First-principles data

Compound & Space group & Functional & Remark & ΔE_mix vs. Pm-3m ScFe and Pm-3m ScRu [meV/atom] \\
\hline
tetragonal Sc2FeRu & P4/mmm & MACE-MPA-0 (machine-learned potential) & doubtful: the cell and its end members may not have kept one structure & -9.216 \\